Relaxed structures from a DFT study of Ga on In's site next to N on O's site in In2O3 (Ia-3); on the In site with 6 O at a mean 2.19 Å

They can include metastable forms, forms that only their symmetry keeps from distorting, and reference structures, such as a clean host or a free molecule. Many lattices were held, and may come from another functional. Learned potentials proposed many of the starting structures, and made any amorphous part.

A supercell with the defect (1 Ga, 63 In, 1 N and 95 O atoms, charge +2, net moment 1 μB), relaxed in HSE06:
160
Lattice="0 -10.157 -10.157 0 -10.157 10.157 -10.157 0 10.157" pbc="T T T"
In -2.192 -10.145 -7.614
O -0.963 -11.577 -6.415
O -1.41 -8.818 -6.047
In -2.495 -12.387 -5.1
In -4.972 -10.181 -5.13
O -1.408 -13.918 -4.097
O -3.641 -8.798 -4.126
O -4.059 -11.589 -3.769
O -1.324 -11.146 -3.659
O -0.949 -6.488 -3.738
O -6.112 -9.411 -3.232
In -2.841 -10.141 -2.558
In -2.166 -15.267 -2.541
In -2.169 -5.061 -2.539
In -4.943 -12.802 -2.294
In -0.016 -17.783 -2.166
N -6.493 -10.184 -2.183
O -3.708 -14.295 -1.416
O -1.306 -9.19 -1.426
O -0.971 -13.817 -1.345
O -4.002 -8.685 -1.345
O -0.949 -3.634 -1.332
O -1.423 -16.585 -0.962
O -3.767 -11.5 -1.025
O -1.406 -6.418 -0.982
In -5.08 -10.062 -0.076
In -5.08 -15.217 0.009
In -0.001 -15.235 0.005
In -2.541 -13.026 -0.009
In -2.494 -7.945 0.023
In -5.079 -5.071 0.012
In -0.016 -5.102 0.01
In -2.553 -2.882 0
In -0.045 -20.304 0.051
In -7.702 -12.416 0.089
O -1.442 -11.491 0.941
O -6.518 -8.81 0.931
O -3.67 -16.564 0.978
O -3.647 -6.419 0.973
O -1.431 -1.35 0.98
O -6.083 -11.539 1.176
O -4.128 -13.786 1.318
O -4.109 -3.658 1.342
O -0.996 -18.876 1.351
O -1.357 -14.255 1.415
O -8.846 -11.153 1.441
O -3.748 -9.185 1.401
O -0.967 -8.748 1.351
O -6.425 -6.057 1.418
O -1.352 -4.116 1.42
In -0.008 -12.699 2.186
In -5.078 -7.612 2.184
In -0.038 -2.567 2.224
In -2.884 -15.23 2.533
In -2.213 -10.164 2.524
In -7.286 -10.139 2.509
In -2.884 -5.089 2.542
In -5.09 -12.682 2.84
In -10.152 -7.61 2.882
In -0.019 -7.624 2.886
In -5.081 -2.56 2.881
O -1.34 -16.198 3.647
O -6.425 -14.275 3.646
O -3.755 -11.13 3.632
O -8.814 -9.183 3.641
O -3.711 -1.003 3.625
O -4.112 -16.665 3.735
O -9.192 -13.833 3.741
O -0.992 -11.588 3.723
O -6.056 -8.742 3.708
O -4.106 -6.517 3.734
O -1.345 -6.06 3.667
O -6.425 -4.097 3.66
O -6.505 -11.515 4.026
O -3.669 -13.892 4.078
O -1.416 -8.829 4.116
O -8.73 -6.412 4.101
O -3.65 -3.749 4.107
In -2.507 -17.417 5.063
In -5.077 -15.243 5.057
In -7.612 -13.051 5.066
In -2.561 -12.361 5.068
In -10.139 -10.16 5.079
In -5.087 -10.158 5.059
In -0.02 -10.188 5.06
In -7.615 -7.962 5.067
In -2.545 -7.291 5.081
In -5.079 -5.104 5.054
In -0.002 -5.088 5.087
In -7.618 -2.856 5.091
O -1.421 -13.89 6.037
O -8.711 -11.513 6.042
O -6.462 -16.714 6.085
O -3.666 -8.823 6.051
O -6.5 -6.426 6.051
O -6.047 -13.865 6.412
O -4.127 -11.592 6.405
O -9.173 -8.742 6.416
O -0.94 -6.555 6.42
O -6.033 -3.675 6.399
O -3.697 -16.165 6.47
O -8.8 -14.288 6.5
O -1.347 -11.128 6.506
O -6.416 -9.19 6.483
O -3.722 -6.052 6.498
O -8.804 -4.084 6.492
In -4.937 -17.676 7.329
In -10.133 -12.707 7.279
In -0.02 -12.719 7.262
In -5.083 -7.61 7.273
In -7.268 -15.254 7.624
In -7.946 -10.16 7.615
In -2.911 -10.161 7.617
In -7.279 -5.064 7.601
In -5.083 -12.707 7.959
In -10.132 -7.615 7.951
O -8.809 -16.234 8.735
O -3.725 -14.27 8.733
O -6.416 -11.127 8.748
O -1.367 -9.203 8.738
O -8.8 -6.027 8.744
O -6.033 -16.651 8.824
O -9.173 -11.578 8.813
O -4.14 -8.723 8.827
O -6.049 -6.424 8.813
O -9.112 -1.402 8.816
O -6.478 -3.531 9.113
O -8.805 -19.029 9.175
O -6.5 -13.893 9.181
O -3.667 -11.498 9.186
O -8.706 -8.804 9.186
In -7.634 -17.442 10.139
In -7.617 -12.355 10.16
In -10.139 -10.156 10.151
In -5.088 -10.159 10.175
In -2.569 -7.954 10.16
In -7.614 -7.266 10.166
O -8.74 -13.895 11.128
O -6.507 -8.799 11.199
O -8.759 -3.781 11.15
O -9.186 -16.664 11.489
O -6.062 -11.575 11.525
O -9.19 -6.516 11.515
O -8.823 -11.126 11.591
O -3.754 -9.178 11.6
O -6.425 -6.03 11.572
In -5.087 -7.614 12.377
In -7.956 -15.231 12.692
In -7.284 -10.175 12.724
In -7.972 -5.102 12.715
O -8.819 -9.193 13.847
O -9.177 -13.786 13.9
O -6.058 -8.748 14.019
O -6.484 -11.483 14.31
O -8.744 -6.431 14.281
In -10.148 -15.228 15.22
In -7.659 -7.953 15.228
O -8.755 -11.457 16.288
O -9.061 -8.826 16.658
Ga -8.39 -10.204 17.83
